DFT results

SevenNet-0 (machine-learned potential) predicts that Hg-site Li (site 1 of 2) in Mg₃Hg₂ZnS₆ [P3m1] (1/6 substitution) has a substitution energy of -1.58 eV.

PBE predicts that Mo-site Cr in ordered Mo₀.₅W₀.₅S₂ [P6̄m2] (1/4 substitution) (remark: doubtful: it includes the strain energy of another functional's geometry) has a substitution energy of 0.85 eV.

PET-OMat-S (machine-learned potential) gives Sn-site P in ordered Sn₀.₂₅Si₀.₇₅ [P3m1] (1/9 substitution) a substitution energy of -0.40 eV.

MACE-MPA-0 (machine-learned potential) gives a substitutional Sc dopant in Li (lithium) [P3̄m1] (1/72 substitution) a substitution energy of 0.91 eV.

PBE gives As substituting for S in BaSeS [Cc] (1 in 8) a substitution energy of 1.34 eV.

r2SCAN predicts that Sb substituting for Sn (site 2 of 2) in Ag5CuSn2 [Pm] (1 in 8) (remark: doubtful: it includes the strain energy of another functional's geometry) has a substitution energy of 0.19 eV.

PBE gives P substituting for Se in PtSeTe [P3m1] (1 in 9) a substitution energy of 0.36 eV.

PBEsol gives Zn-site Sb in B1 zinc oxide (1/27 substitution) (remark: doubtful: it includes the strain energy of another functional's geometry) a substitution energy of 2.94 eV.